Computed values

Calculations on langasite-type Ca3Al3TaSi2O14 with r2SCAN yield an average volume of calcium atoms by Bader partitioning of 12.3 Å³, an average volume of aluminum atoms by Bader partitioning of 3.5 Å³, an average volume of tantalum atoms by Bader partitioning of 8.8 Å³, an average volume of silicon atoms by Bader partitioning of 2.8 Å³ and an average volume of oxygen atoms by Bader partitioning of 15.1 Å³. With r2SCAN, we obtain for CsTl(SO4)2 in R-3 an average volume of cesium atoms by Bader partitioning of 36.2 Å³, an average volume of thallium atoms by Bader partitioning of 15.2 Å³, an average volume of sulfur atoms by Bader partitioning of 3.6 Å³ and an average volume of oxygen atoms by Bader partitioning of 16.2 Å³.